- TcAs (P213): HSE06 calculated Eg 1.3 eV
- BeWN2 (Pnnm): r2SCAN calculated Eg 1.4 eV
- Nb2S (Cmcm): HSE06 calculated Eg 0.0 eV
- Pb7LaGdTh7Cl48 (P1): HSE06 calculated Eg 4.7 eV
- Ge2Ta2O9 (C2/c): HSE06 calculated Eg 4.3 eV
- KBiTe2 (R-3m): HSE06 with spin-orbit coupling calculated Eg 0.8 eV
- AcAg2Cd8Tl (I41/amd): r2SCAN calculated Eg 0.0 eV
- K2Hg3S4 (Pbcn): HSE06 calculated Eg 2.7 eV
- SrPbSi5N8 (Pmn21): HSE06 calculated Eg 3.8 eV
- MoTeO6 (P21/c): HSE06 calculated Eg 3.1 eV
- Na2HgTe (Fm-3m): HSE06 calculated Eg 1.1 eV
- NaYSiO4 (Pnma): HSE06 calculated Eg 6.1 eV